{"formula": "Sc2Se2Te", "sg": "Immm, no. 71", "case": "(100) facet, 7.8 Å film", "xc": "r2SCAN", "surface energy γ [J m-2]": 0.8}
{"formula": "EuCuGa3", "sg": "I4mm, no. 107", "case": "(100) facet, 8.4 Å film", "xc": "PBEsol", "remark": "not the ground state", "surface energy γ [J m-2]": 1.2}
{"formula": "Ba2Pd6GaAl", "sg": "R-3, no. 148", "case": "(11-20) facet, 13.3 Å film", "xc": "HISS", "remark": "doubtful: it includes the strain energy of another functional's geometry", "surface energy γ [J m-2]": 1.0}
{"formula": "VW2CN2", "sg": "P-6m2", "case": "(11-20) surface, 5.7 Å film", "xc": "PBEsol", "surface energy γ [J m-2]": 3.4}
{"formula": "Sr2NbO4", "sg": "I4/mmm, no. 139", "case": "(100) facet, 10.0 Å film", "xc": "HSE06", "remark": "doubtful: it includes the strain energy of another functional's geometry", "surface energy γ [J m-2]": 0.9}
{"formula": "GaAl2P3", "sg": "P31m, no. 157", "case": "(10-10) facet, 5.8 Å film", "xc": "HSE06", "surface energy γ [J m-2]": 0.9}
{"formula": "FeCo3Ga2", "sg": "P4/mmm, no. 123", "case": "(110) facet, 4.0 Å film", "xc": "PBEsol", "surface energy γ [J m-2]": 2.0}
{"formula": "NbWO4", "sg": "I41md, no. 109", "case": "(110) facet, 7.3 Å film", "xc": "r2SCAN", "surface energy γ [J m-2]": 1.4}
{"formula": "VSn", "sg": "P6/mmm, no. 191", "case": "(10-10) facet, 12.5 Å film", "xc": "PET-OMat-S (machine-learned potential)", "surface energy γ [J m-2]": 1.3}
{"formula": "MoRuAl", "sg": "I4mm", "case": "(110) surface, 10.4 Å film", "xc": "BEEF-vdW", "remark": "doubtful: it includes the strain energy of another functional's geometry", "surface energy γ [J m-2]": 2.5}
{"formula": "La2AsTe", "sg": "R-3m", "case": "(10-10) surface, 11.4 Å film", "xc": "r2SCAN+SOC", "remark": "doubtful: it includes the strain energy of another functional's geometry", "surface energy γ [J m-2]": 1.1}
{"formula": "MgPb4Se5", "sg": "C2/m, no. 12", "case": "(110) facet, 12.0 Å film", "xc": "HSE06", "surface energy γ [J m-2]": 0.3}